Computed values

## amorphous ternary oxide containing indium and gallium in a mole ratio of 2 to 1, In atom (bonded to 5 O at 2.06 to 2.27 Å), defect-free, melt-quenched sample 5
HSE06 on r2SCAN geometries results
remark: such values missed their lab check, which had only other elements; a learned potential made the glass
quadrupole coupling C_Q of ¹¹⁵In: 124 MHz

## amorphous multicomponent oxide with In, Ga and Zn cations in a mole ratio of 3:2:1, In atom (bonded to 6 O at 2.10 to 2.26 Å), defect-free, melt-quenched sample 7
r2SCAN results
remark: such values missed their lab check, which had only other elements; a learned potential made the glass
quadrupole coupling C_Q of ¹¹⁵In: 166 MHz
field-gradient asymmetry η: 0.52

## a-In$_{2}$O$_{3}$, In atom (bonded to 6 O; 2.85 Å from the defect) at interstitial H (charge -1; as a hydroxyl; nearest metals In at 2.5 Å, In at 2.7 Å, In at 2.8 Å, In at 2.9 Å and In at 2.9 Å)
LAK on r2SCAN geometries results
remark: such values missed their lab check, which had only other elements; a learned potential made the glass; it may ionize in a larger cell; metals trap two of the electrons, and in HSE06 such forms are almost never as stable as charge +1; includes a lasting rearrangement of the glass; the sign means little, as η is near 1
quadrupole coupling C_Q of ¹¹⁵In: 88 MHz